gas-phase reaction Mo(PF3)6 → Mo(PF3)5 + PF3 | optB88-vdW//PBE0-D3(BJ) (remark: the same calculation in ωB97M-V missed its lab check) | ΔH$_{rxn}$ at 298 K 162.5 kJ mol⁻¹
gas-phase reaction Pt(CH3)2(cod) → Pt(CH3)(cod) + CH3, cod: 1,5-cyclooctadiene | rev-vdW-DF2//PBE0-D3(BJ) (remark: not checked against measurements) | ΔH$_{rxn}$ at 298 K 295.5 kJ mol⁻¹
gas-phase abstraction from MoO$_{2}$I$_{2}$ by SiCl$_{3}$ to form MoO$_{2}$I and SiCl$_{3}$I | PBE0-D3(BJ)//ωB97X-D3(BJ) (remark: the same calculation in ωB97M-V missed its lab check on transition metals' reaction enthalpies) | heat of reaction ΔH at 298 K -14.3 kJ mol⁻¹
SiH$_{3}$N(CH$_{3}$)$_{2}$ + Zn(C$_{2}$H$_{5}$)$_{2}$ → SiH$_{2}$(CH$_{2}$CH$_{3}$)(N(CH$_{3}$)$_{2}$) + ZnH(C$_{2}$H$_{5}$) ligand-transfer reaction in the gas phase | ωB97M-V//ωB97X-D3(BJ) (remark: not checked against measurements) | heat of reaction ΔH at 298 K -33.2 kJ mol⁻¹ | Gibbs free energy change for the reaction at 100 °C and 1 bar -28.9 kJ mol⁻¹ | Gibbs free energy change for the reaction at 200 °C and 1 bar -28.2 kJ mol⁻¹ | Gibbs free energy change for the reaction at 300 °C and 1 bar -27.5 kJ mol⁻¹ | Gibbs free energy change for the reaction at 400 °C and 1 bar -26.9 kJ mol⁻¹
gas-phase abstraction Si(CH3)3(N(CH3)2) + OH → Si(CH3)3(N(CH2)(CH3)) + H2O | PW6B95-D3(BJ)//ωB97X-D3(BJ) | heat of reaction ΔH at 298 K -114.8 kJ mol⁻¹
gas-phase reaction MoCl5 + Si(OOH)(OSiH3)3 → Mo(OOSi(OSiH3)3)Cl4 + HCl, second reactant: a molecular model of a hydroperoxide; surface modeled: silica | r²SCAN-D4//ωB97X-D3(BJ) (remark: not checked against measurements; the new group bends back onto the metal, which a surface may not allow) | heat of reaction ΔH at 298 K -35.5 kJ mol⁻¹
gas-phase reaction Nb(N(CH3)2)5 → Nb(N(CH3)2)4 + N(CH3)2 | RPBE//PBE0-D3(BJ) (remark: not checked against measurements) | ΔH$_{rxn}$ at 298 K 130.8 kJ mol⁻¹
the gas-phase reaction Rh(iPr-amd)(CO)2 + NH3 → Rh(NH2)(CO)2 + HiPr-amd, iPr-amd: N,N'-diisopropylacetamidinato | CCSD(T)//PBE0-D3(BJ) (remark: not checked against measurements) | heat of reaction at 298 K (ΔH, negative if exothermic) 152.9 kJ mol⁻¹
gas-phase reaction CH3CH(CH3)NCCHNC(CH3)CH3 → CH3C(CH3)NCH + CH3CH(CH3)NC | ωB97M(2)//PBE0-D3(BJ) (remark: not checked against measurements) | ΔH$_{rxn}$ at 298 K 181.5 kJ mol⁻¹
gas-phase reaction Al(N(CH3)2)2(Me-amd) → Al(CH3NCH2)(N(CH3)2)(Me-amd) + H, Me-amd: N,N'-dimethylacetamidinate | ωB97M-V//PBE0-D3(BJ) (remark: not checked against measurements) | ΔH$_{rxn}$ at 298 K 367.4 kJ mol⁻¹
the gas-phase oxidative addition Mo(CO)5 + CH3OH → MoH(CH3O)(CO)5 | r²SCAN-D4//ωB97X-D3(BJ) (remark: the same calculation in ωB97M-V missed its lab check on transition metals' reaction enthalpies) | heat of reaction ΔH at 298 K 16.8 kJ mol⁻¹
gas-phase ligand exchange Rh(Me-amd)(CO)2 + BH3 → RhH(CO)2 + BH2N(C(CH3)(NCH3))(CH3), Me-amd: N,N'-dimethylacetamidinate | ωB97M-V//ωB97X-D3(BJ) (remark: not checked against measurements) | heat of reaction ΔH at 298 K -16.0 kJ mol⁻¹ | Gibbs free energy change for the reaction at 100 °C and 1 bar -34.0 kJ mol⁻¹ | Gibbs free energy change for the reaction at 200 °C and 1 bar -39.2 kJ mol⁻¹ | Gibbs free energy change for the reaction at 300 °C and 1 bar -44.3 kJ mol⁻¹ | Gibbs free energy change for the reaction at 400 °C and 1 bar -49.5 kJ mol⁻¹
gas-phase reaction Ru(EtCp)(dmpd) + HF → Ru(EtCp)F + Hdmpd, dmpd: 2,4-dimethylpentadienyl | ωB97M-V//PBE0-D3(BJ) (remark: not checked against measurements; unsure, as CCSD(T) disagrees) | heat of reaction at 298 K (ΔH, negative if exothermic) 161.2 kJ mol⁻¹ | reaction Gibbs free energy at 298 K and 1 bar 133 kJ mol⁻¹ | reaction Gibbs free energy at 500 K and 1 bar 116 kJ mol⁻¹ | reaction Gibbs free energy at 700 K and 1 bar 100 kJ mol⁻¹
vapor-phase SiH$_{4}$ addition to MoO$_{2}$Cl$_{2}$ producing MoO(SiH$_{3}$)(OH)Cl$_{2}$ | PW6B95-D3(BJ)//ωB97X-D3(BJ) (remark: not checked against measurements) | heat of reaction ΔH at 298 K 36.6 kJ mol⁻¹
gas-phase reaction CH3CCC(CH3)O → CH3C(O)CCCH2 + H | RPBE//PBE0-D3(BJ) (remark: not checked against measurements) | ΔH$_{rxn}$ at 298 K 339.3 kJ mol⁻¹
the gas-phase oxidative addition Ir(acac)(CO) + SiH4 → IrH(SiH3)(acac)(CO), acac: acetylacetonate | r²SCAN-D4//ωB97X-D3(BJ) (remark: the same calculation in ωB97M-V missed its lab check on transition metals' reaction enthalpies) | heat of reaction ΔH at 298 K -255.3 kJ mol⁻¹
gas-phase reaction MoF4 + SiH4 → MoHF3 + SiH3F | CCSD(T)//PBE0-D3(BJ) (remark: not checked against measurements) | heat of reaction at 298 K (ΔH, negative if exothermic) -59.1 kJ mol⁻¹
gas-phase reaction Si(nPr)(OMe)3 + HF → SiF(OMe)3 + C3H8 | PBE0-D3(BJ) | heat of reaction at 298 K (ΔH, negative if exothermic) -142.7 kJ mol⁻¹ | reaction entropy at a temperature of 298 K and a pressure of 1 bar 15 J/(mol K)
gas-phase formation of SiH$_{3}$SiHCl$_{2}$ and H$_{2}$ from SiH$_{2}$Cl$_{2}$ and SiH$_{4}$ by silylation | ωB97M-V//ωB97X-D3(BJ) (remark: not checked against measurements) | heat of reaction ΔH at 298 K 18.4 kJ mol⁻¹ | Gibbs free energy change for the reaction at 100 °C and 1 bar 21.8 kJ mol⁻¹ | Gibbs free energy change for the reaction at 200 °C and 1 bar 22.4 kJ mol⁻¹ | Gibbs free energy change for the reaction at 300 °C and 1 bar 22.6 kJ mol⁻¹ | Gibbs free energy change for the reaction at 400 °C and 1 bar 22.5 kJ mol⁻¹
gas-phase reaction HfCp2Cl2 + HF → HfCpFCl2 + CpH | CCSD(T)//PBE0-D3(BJ) (remark: not checked against measurements) | heat of reaction at 298 K (ΔH, negative if exothermic) -32.9 kJ mol⁻¹
MoOCl$_{3}$ + BH$_{3}$ → MoH(O)Cl$_{2}$ + BH$_{2}$Cl (gas-phase ligand exchange) | PW6B95-D3(BJ)//ωB97X-D3(BJ) (remark: not checked against measurements) | heat of reaction ΔH at 298 K -10.5 kJ mol⁻¹
gas-phase silylation Rh(CH2CHCHCH2)Cp + SiH4 → Rh(CH2CHCHCH2)(SiH3) + CpH | PW6B95-D3(BJ)//ωB97X-D3(BJ) (remark: not checked against measurements) | heat of reaction ΔH at 298 K 188.1 kJ mol⁻¹
gas-phase reaction Ga(NEt2) → GaH + EtN=CHMe | CCSD(T)//PBE0-D3(BJ) (remark: not checked against measurements) | heat of reaction at 298 K (ΔH, negative if exothermic) 156.6 kJ mol⁻¹
gas-phase reaction Al(CH2CHCH2)(CH3)2 → Al(CH3)2 + CH2CHCH2 | CCSD(T)//PBE0-D3(BJ) (remark: not checked against measurements; the program warned about an electronic state) | ΔH$_{rxn}$ at 298 K 287.6 kJ mol⁻¹
gas-phase reaction Ba(NEt2)2 → Ba(NHEt)(NEt2) + C2H4 | PBE0-D3(BJ) (remark: not checked against measurements) | heat of reaction at 298 K (ΔH, negative if exothermic) 94.8 kJ mol⁻¹ | reaction entropy at a temperature of 298 K and a pressure of 1 bar 167 J/(mol K)
the gas-phase reaction Al(C2H5)2Br → Al(C2H5) + CH3CH2Br | rev-vdW-DF2//PBE0-D3(BJ) (remark: not checked against measurements) | ΔH$_{rxn}$ at 298 K 295.2 kJ mol⁻¹
gas-phase abstraction from NiCl$_{2}$ by SiH$_{3}$ to form NiCl and SiH$_{3}$Cl | CCSD(T)//ωB97X-D3(BJ) (remark: the same calculation in ωB97M-V missed its lab check on transition metals' reaction enthalpies) | heat of reaction ΔH at 298 K -90.7 kJ mol⁻¹
gas-phase reaction InH3 + H2S → InH2(SH) + H2 | ωB97M(2)//PBE0-D3(BJ) (remark: not checked against measurements) | heat of reaction at 298 K (ΔH, negative if exothermic) -83.7 kJ mol⁻¹
gas-phase reaction SiF3(OEt) → SiF3(OH) + C2H4 | CCSD(T)//PBE0-D3(BJ) (remark: not checked against measurements) | heat of reaction at 298 K (ΔH, negative if exothermic) 51.7 kJ mol⁻¹
gas-phase reaction GeEt2 → GeHEt + C2H4 | PBE0-D3(BJ) (remark: not checked against measurements) | heat of reaction at 298 K (ΔH, negative if exothermic) 131.1 kJ mol⁻¹ | reaction entropy at a temperature of 298 K and a pressure of 1 bar 151 J/(mol K)
gas-phase reaction SiH3Me → SiH2 + CH4 | ωB97M-V//PBE0-D3(BJ) | heat of reaction at 298 K (ΔH, negative if exothermic) 218.6 kJ mol⁻¹ | reaction Gibbs free energy at 298 K and 1 bar 177 kJ mol⁻¹ | reaction Gibbs free energy at 500 K and 1 bar 150 kJ mol⁻¹ | reaction Gibbs free energy at 700 K and 1 bar 123 kJ mol⁻¹
vapor-phase HCl addition to WOCl$_{4}$ producing W(OH)Cl$_{5}$ | PW6B95-D3(BJ)//ωB97X-D3(BJ) (remark: not checked against measurements) | heat of reaction ΔH at 298 K 26.0 kJ mol⁻¹